First-principles data

At the rev-vdW-DF2 level, the surface reaction TiI4* → TiI3* + I* on the silicon-terminated (111) face of C54-phase TiSi2 at an initial N(CH3)2 coverage of 3.7 per nm² (supercell area of 1.36 nm²) (remark: the surface itself rearranges; the layer rearranges into a higher form than its reference, and a lower one may exist) shows a d(Ti–I) at the transition state for the bond being cleaved of 3.56 Å, a magnitude of the imaginary frequency at the transition state in the rigid-slab approximation of 25 cm^-1, a net Bader charge of the adsorbate at the transition state of -0.54 e and a ZPE difference between transition state and initial state of -0.01 eV.